{"formula": "1T-PtSe2", "sg": "#164", "case": "freestanding sheet, 5-layer", "xc": "DFT-LDA", "electron work function [eV]": 5.00}
{"formula": "TaNbN", "sg": "P4/nmm", "case": "(100) surface, 4.7 Å film", "xc": "DFT-LDA", "density of states within about 0.2 eV of the Fermi energy [states/eV per atom]": 0.803}